Simulation summary

When monoclinic Zr₂Te₅S (Pm) is calculated with HSE06+D3(BJ) (remark: doubtful: it includes the strain energy of another functional's geometry), the mixing energy relative to ZrS₃ and ZrTe₃ in the P21/m structure is 28.73 meV per atom.